Calculated properties

[rev-vdW-DF2 on r²SCAN+rVV10 geometries] a-Al₂SiO₅, one H2 molecule, most stable location in one simulation box, center-to-nearest-atom distance in undisturbed glass: 2.56 Å, shortest contact: H···O 2.24 Å (remark: not checked against measurements; a learned potential made the glass): incorporation energy E_inc (free-gas reference, negative means bound) = -0.02 eV
[ωB97M-V/SMD//B3LYP-D4] reaction of water with Si(OH)₃–CH₂SiH₃ (model compound for SiC or SiCO) that cleaves the Si–C linkage in aqueous solution, alternative associative route rather than the lowest found, in neat water with 2 additional explicit waters (remark: this method missed its lab check): Δ‡G at 25 °C (greatest increase from the reactants or any preceding local minimum) = 192.4 kJ/mol
[rev-vdW-DF2] reaction Ti(N(CH3)2)(NH2)(Cp)* → Ti(N(CH3)2)Cp(NH)* + H* on N/Ti-terminated TiN(100) (remark: this method missed its lab check): transition-state energy relative to the adsorbed reactant = 0.93 eV
[scalar-relativistic r²SCAN] an isolated pair of neutral K and V atoms, lowest electronic state found, the interaction energy over the bare nuclei's repulsion (remark: not checked against measurements): interatomic screening function at 0.2 Å separation = 0.267, interatomic screening function at 0.25 Å separation = 0.212, interatomic screening function at 0.3 Å separation = 0.167, interatomic screening function at 0.35 Å separation = 0.133, interatomic screening function at 0.4 Å separation = 0.106, interatomic screening function at 0.45 Å separation = 0.0861
[RPBE + a wind-force scattering model] W₅Si₃ (space group I4/mcm), jump of one host Si atom into a neighboring Si vacancy, diffusion step between symmetry-related 8h Si positions 3.33 Å apart, shift of -0.16, -0.16, -0.5 in fractions of a, b, c (remark: the same calculation in r2SCAN missed its lab check; its sign is often wrong in transition metals): wind effective charge–resistivity product K for current along the hop direction (negative if the atom is pushed with the electrons) = 38 uOhm cm
[LDA] HfO₂:Ce (P21/c monoclinic, Ce on 6.25% of cation sites) with the dopants filling neighbouring cation layers in turn, the layers normal to the b axis of the polar phase, no external stress, supercell composition Hf₃₀Ce₂O₆₄: mean static relative permittivity at constant strain = 18.4, lowest principal low-frequency permittivity at constant strain, electronic plus ionic = 15.1, middle eigenvalue of the static dielectric tensor at fixed strain = 19.0, largest principal static εr at constant strain = 21.0
[HSE06 on r²SCAN geometries] amorphous In-Zn oxide (In:Zn = 2:1), H atom (neighbours Zn at 1.72 Å (which has 4 O); nearest O at 2.31 and 2.35 Å) with the most spin in its sphere at interstitial H (charge 0; as H on metal; nearest metals Zn at 1.7 Å, Zn at 2.4 Å, In at 2.8 Å, In at 3.1 Å and Zn at 3.2 Å) (remark: a learned potential made the glass; the structure isn't a minimum in HSE06; this form is never the stable one in HSE06): l = 0 component of the spin population in the atom's PAW augmentation sphere = 0.269 electrons
[r²SCAN+rVV10] short-circuited WN(0001)/Pca2_1-Hf₀.₅Zr₀.₅O₂(111)/WN(0001) heterostructure with each electrode terminated by its N plane, tFE = 6 cation layers, ordered alloy, WN (NiAs type) strained to match the FE, single domain, abrupt electrode/FE interfaces, P = 0 for cubic fluorite (remark: not checked against measurements; an electrode reconstructed): out-of-plane E-field in the film (negative if depolarizing) = 4.0 MV/cm
[ωB97M-V//r²SCAN+rVV10] CO/Si₀.₅Ge₀.₅(100) with OH bonded to the dimer Si and H bonded to the dimer Ge, alternating from side to side along the row, molecular adsorption, coverage 0.82 nm⁻² (remark: not checked against measurements; one random arrangement of the alloy; at best metastable, as a reacted form is lower in r2SCAN+rVV10): adsorption energy (negative if bound) = -0.21 eV
[r2SCAN] zinc-blende AlAs (space group F-43m), interstitial Co: net atomic charge of Co from Bader analysis, defect charge state +1 = 0.12 e, net atomic charge of Co from Bader analysis, defect charge state -1 = -0.54 e
[PBEsol on HSE06 geometries] N-incorporated SiO₂ on Si(110), model's only Si atom bonded to three O and one Si in the Si in a stack (remark: atoms' shifts narrowly missed their lab check; one small model of the interface; the frozen core made Si's shifts 12% too large in test molecules): initial-state Si 2p binding-energy shift (relative to the mean line inside the Si) = 1.12 eV
[r²SCAN+rVV10] H-covered 4H-SiC(0001) with one adatom bound to each topmost Si, etch step (*C)3SiF + HF(g) + H2O(g) → (*C)2SiF2 + *CH + H2O(g) (HF breaking the Si-C back bond, with H2O as the proton's relay), 0.98 nm² slab model (remark: on the hexagonally stacked one of this polytype's two terraces): final-state length of the newly formed Si–F bond = 1.60 Å, final-state length of the newly formed C–H bond = 1.08 Å